DFT results

ordered In0.25Al0.75P (P-43m), W interstitial, chemically ordered alloy by HSE06 (remark: a lower state may be missing; this method missed its lab check on levels) => zero-phonon transition energy for hole capture by the q = 0 defect 1.33 eV, Franck–Condon shift for hole capture at charge 0 0.17 eV, ⟨ħω⟩ (h⁺ capture, initial q = 0) 42 meV, Huang–Rhys factor (lower bound) for hole capture in the 0 charge state 4.0, classical NMP hole-capture barrier (initial charge state 0) 2.00 eV, luminescence peak if a centre of charge 0 captures a hole radiatively 1.16 eV
amorphous HfO2 with 6.7 F per nm², C atom (bonded to 3 H and Si; one of 3 alike) of intact adsorbed SiMe3Cl, coverage 0.84 per nm² by HSE06 ΔSCF on r²SCAN+rVV10 geometries (remark: not checked against measurements; one small patch, and a learned potential made the glass; the surface is metastable, as it has a lower form) => C 1s core-level shift with respect to C bound to 3 H and Si in gaseous trimethylchlorosilane 0.34 eV
polar orthorhombic (Pca21) Hf0.5Zr0.5O2 with Sc on 6.25% of the cation sites and Cl on 3.12% of the anion sites, stress-free, one quasi-random Hf15Zr15Sc2O62Cl2 cell by r²SCAN+rVV10 => mean static relative permittivity at constant strain 23.5, static dielectric constant along the long a axis at fixed strain 20.7, ε22^S (static) 24.6, clamped static relative permittivity along the polar axis c 25.3
α-cristobalite SiO2(101) slab terminated by 4.9 single Si–OH groups per nm² of surface, etch step (*O)3SiCl + HCl(g) + H2O(g) → (*O)2SiCl2 + *OH + H2O(g) (HCl breaking the Si-O back bond, with H2O as the proton's relay), 1.63 nm² slab model by r²SCAN+rVV10 (remark: this method missed its lab check on barriers; a higher saddle may lie on the way; a lower path may exist) => barrier height relative to the separated reactants 0.82 eV, backward activation energy Ea,b (adsorbed products as reference) 0.35 eV
β-Si3N4(0001) with 6.0 NH2 and 6.0 NH per nm², gain peak (mostly the N-H stretch of hydrogen-bonded NH2 bonded to Hf and Si) in the infrared difference spectrum (after less before, reacting groups only, field normal to the surface, 20 cm-1 line width) of the step N-H* + HfBr4 → N-HfBr3* + HBr, 1.5 nm² cell by r²SCAN+rVV10 (remark: not checked against measurements; the product may have lower forms) => gain in integrated IR intensity per cell, taken as that of one line of matching height 13 km/mol
fluorinated α-phase Al2O3(0001) with 10.2 F per square nanometre, ligand transfer F* + Sn(acac)2 → acac* + SnF(acac), which hands acac to a top Al atom (originally bonded to 2 O and 2 F), A = 1.37 nm² per surface cell by r²SCAN+rVV10 (remark: this method missed its lab check on barriers; a lower path may exist; the saddle covers only part of the step; the saddle may be that of another motion; the starting site has a lower form) => activation energy from the adsorbed state 0.16 eV, TS energy relative to separated reactants -0.39 eV, transition-state energy relative to the adsorbed products 2.07 eV
interstitial hydrogen near the GeO2/Ge(001) heterointerface, 0.3 Å deep in the amorphous GeO2 measured from interface #2, number of bonds: 1 to O for charge +1 e, 1 to Ge for charge -1 e by TASK (remark: one site in one model; shallow levels aren't counted) => defect charge stable across the Ge bandgap 1 e
Pd(111) surface carrying 15.3 adsorbed oxygen atoms per nm², with no termination before adsorption, A = 0.79 nm² per surface cell by r²SCAN+rVV10 (remark: a rebuilt layer, which a real surface needn't reach; from a provisional projection; its electronic state is in doubt; r2SCAN+rVV10's magnetism here may be an artefact) => ICOHP_avg,before of retained Pd–Pd back bonds for surface Pd that ends up bonded to 1 added O -0.87 eV, mean ICOHP of the intact Pd–Pd back bonds after modification, for surface Pd bonded to 1 added O -0.93 eV
silicon vacancy close to the Si(001)/Al2O3 interface, 3.0 Å into the Si from interface 2, the lower (001) face of Si against Al2O3, at a site bonded to 4 Si by r²SCAN (remark: one site in one model; shallow levels aren't counted; includes a wider rearrangement of the stack; a broken-symmetry spin state) => equilibrium trap charge state with EF at Ev of Si 0.00 e, thermodynamically stable charge state for EF at the Si CBM -2 e
Ge(100)-(2×1), with one H on each dimer atom, band of the skeletal bend at N bonded to two C and Ge (mixed with the skeletal bend at Ge bonded to three Ge and N; the higher in wavenumber of 2 such; one mode per cell) at the reacting site after the step Ge-H* + Hf(NEtMe)4 → Ge-NEtMe* + HfH(NEtMe)3, 1.3 nm² cell by r²SCAN+rVV10 (remark: the product may have lower forms) => harmonic wavenumber 373 cm⁻¹, harmonic frequency of the deuterated isotopologue (D replacing H) 324 cm⁻¹
Mo (Im-3m), solute Sb on the (110) surface, unreconstructed, with the step along [1-11], on the vicinal (5 4 -1) surface with terraces 11.5 Å wide, one Sb per 8.1 Å of step by r²SCAN+rVV10 on rescaled PBEsol geometries (remark: this method missed its lab check) => step-edge binding energy Eb (most favourable terrace site to most favourable step site, positive for attraction to the step) 0.55 eV, change in step formation energy per unit length when Sb moves from a terrace site to a step site -67 meV/Å, log₁₀(θ_step/θ_terrace) for the most favorable step and terrace sites in the dilute Boltzmann limit at 25 °C 9.2, log₁₀(θ_step/θ_terrace) for the most favorable step and terrace sites in the dilute Boltzmann limit at 200 °C 5.8, log₁₀(θ_step/θ_terrace) for the most favorable step and terrace sites in the dilute Boltzmann limit at 400 °C 4.1
amorphous indium gallium zinc oxide with an atomic ratio of In:Ga:Zn = 2:1:3, O atom (bonded to 1 In, 1 Ga and 1 Zn; 3.60 Å from the defect) at interstitial H (charge -1; as a hydroxyl; nearest metals Zn at 2.3 Å, Zn at 2.4 Å, Zn at 2.5 Å, Zn at 2.6 Å and In at 2.8 Å) by HSE06 on r²SCAN geometries (remark: such values missed their lab check; a learned potential made the glass; metals trap two of the electrons, and in HSE06 such forms are almost never as stable as charge +1; includes a lasting rearrangement of the glass) => NQCC C_Q for ¹⁷O -4.25 MHz
clean silicon (111) surface with a 2×2 array of adatoms, reaction B(CH3)3(g) → B(CH3)2* + CH3* (dissociative adsorption; B(CH3)2 goes to the Si rest atom and CH3 to the Si adatom) at an adatom and the nearest rest atom (bare Si and bare Si), lateral cell area of 1.54 nm² by RPBE//r²SCAN+rVV10 (remark: r2SCAN+rVV10 missed its lab check on barriers) => activation energy from the adsorbed state 0.87 eV, transition state energy with respect to the isolated reactants 1.05 eV, barrier for the reverse reaction 1.98 eV, overall energy barrier (largest rise from any state to a later one) 1.05 eV
exchange reaction MoO2Br2(g) + SiCl(CH3)3(g) → MoO2BrCl(g) + SiBr(CH3)3(g) by PBE0-D3(BJ)//ωB97X-D3(BJ) (remark: not checked against measurements) => ΔH‡(298 K) relative to separated reactants on the singlet surface 99.8 kJ mol⁻¹
Ni(iPr-amd)2(ads) → Ni(CH3CH(CH2)NC(CH3)NCH(CH3)CH3)(iPr-amd)(ads) + H(ads) on CH3-precovered (2.4 per nm²) Al/Ni-terminated NiAl(110), 1.64 nm² cell, iPr-amd: N,N'-diisopropylacetamidinate by rev-vdW-DF2 (remark: DFT didn't follow the whole path) => net Bader charge on the adsorbate in the activated complex -1.59 e
amorphous InGaZnO4 with no adsorbates or capping groups, etch step Cl2(g) → Cl (on 1 O) + Cl (on 1 Zn) (Cl2 breaking its Cl-Cl bond), 1.16 nm² slab model by HSE06-D3(BJ)//r²SCAN+rVV10 (remark: not checked against measurements; one patch of a glass that a learned potential made; the molecule's bond ends only stretched, and its full parting wasn't followed) => energy of the product state with respect to the non-interacting reactants -1.09 eV